DFT results

RPBE on rescaled r²SCAN geometries run on MoP (space group P-6m2, #187), one Cl atom captured by the P monovacancy, Cl next to 6 Mo and 2 P, including the vacancy's formation, Cl taken from Cl2 gas, removed P referred to the pure element (remark: not checked against measurements) finished: E_sol (no ZPE) = 3.45 eV, solution energy with zero-point vibrational energy (ZPVE) evaluated at the r2SCAN level = 3.48 eV
r2SCAN meta-GGA run on TiSi (space group Pnma, #62), one I atom captured by the Si monovacancy, I next to 7 Ti and 3 Si, including the vacancy's formation, I taken from I2 gas, removed Si referred to the pure element (remark: not checked against measurements) finished: E_sol (no ZPE) = 4.44 eV, E_sol (with ZPE) = 4.46 eV
RPBE on r²SCAN geometries run on Zn atom inserted into amorphous Ru50Ti50, relaxed from the largest voids, mean over sites (remark: not checked against measurements; a learned potential made the glass) finished: solution energy referenced to bulk Zn = 0.25 eV
HSE06 on r²SCAN geometries run on Ti atom inserted into amorphous HfSiO4, charge 0, mean over cells' lowest sites (remark: not checked against measurements; a learned potential made the glass) finished: solution energy relative to a free titanium atom = -3.74 eV
RPBE on r²SCAN geometries run on AlTa2C (space group P6_3/mmc, #194), K dopant on an Al site (remark: not checked against measurements) finished: solution energy of K relative to bulk K and bulk Al = 5.83 eV
r2SCAN meta-GGA run on TaSi2 (space group P6_222, #180), one N atom captured by the Si monovacancy, N next to 1 Si and 2 Ta, including the vacancy's formation, N taken from N2 gas, removed Si referred to the pure element (remark: not checked against measurements) finished: E_sol (no ZPE) = 2.54 eV, E_sol (with ZPE) = 2.55 eV
RPBE on rescaled r²SCAN geometries run on Ta4N5 (space group I4/m, #87), interstitial O, most stable site, O next to 3 Ta and 4 N, O taken from H2O with release of H2 (remark: not checked against measurements) finished: E_sol (no ZPE) = 3.64 eV, solution energy with zero-point vibrational energy (ZPVE) evaluated at the r2SCAN level = 3.46 eV
RPBE on r²SCAN geometries run on AlRu (space group Pm-3m, #221), Rh dopant on an Al site, rich limits set by the pure elements or spontaneous vacancies, ignoring other compounds (remark: not checked against measurements) finished: dissolution energy of Rh from bulk Rh (Ru-rich) = 0.84 eV, dissolution energy of Rh from bulk Rh (Al-rich) = 2.11 eV
RPBE on rescaled r²SCAN geometries run on Al3Ru2 (space group I4/mmm, #139), one Br atom captured by the Ru monovacancy, Br next to 4 Ru and 5 Al, one Al atom moved from its own site to a site of Ru, including the vacancy's formation, Br taken from HBr with release of H2, removed Ru referred to the pure element (remark: not checked against measurements) finished: E_sol (no ZPE) = 4.93 eV, solution energy with zero-point vibrational energy (ZPVE) evaluated at the r2SCAN level = 4.94 eV
r²SCAN+rVV10 on r²SCAN geometries run on Rh atom inserted into amorphous Nb2O5, charge 0, mean over cells' lowest sites (remark: not checked against measurements; a learned potential made the glass; an electronic state is unsure; the glass settled further in some cells) finished: solution energy referenced to bulk Rh = 1.68 eV, solution energy relative to a free rhodium atom = -4.11 eV
RPBE on r²SCAN geometries run on Al2Pt (space group Fm-3m, #225), Ag dopant on a Pt site (remark: not checked against measurements) finished: solution energy of Ag relative to bulk Ag and bulk Pt = 2.58 eV
r2SCAN meta-GGA run on IrSi (space group Pnma), Br trapped at a vacancy of Si, Br next to 6 Ir and 4 Si, including the vacancy's formation, Br taken from HBr with release of H2, removed Si referred to the pure element (remark: not checked against measurements) finished: E_sol (no ZPE) = 4.58 eV, E_sol (with ZPE) = 4.59 eV